Computed values

| formula | symmetry | case | method | remark | result |
|---|---|---|---|---|---|
| MoWO6 | - | sheet, strained -0.8% along both in-plane axes | TASK | doubtful | electron affinity 6.67 eV |
| Pt3W | No. 123 | lattice parameters set to WNi3 values | PBEsol+SOC | - | density of states within about 0.2 eV of the Fermi level 0.547 states/eV per atom |
| Sc4As2Se3 | No. 12 | +1.5% strain applied along the [010] axis | DFT-r2SCAN | - | volume 23.5 Å³/atom |
| K2IrBr6 | Fm-3m | - | DFT-PBEsol | - | density of states within about 0.2 eV of the Fermi level 0.817 states/eV per atom; shear modulus (Hill average) 5.21 GPa; Young's modulus (Hill average) 14.17 GPa; elastic constant C11 19.17 GPa; elastic constant C12 15.68 GPa; elastic constant C44 10.39 GPa |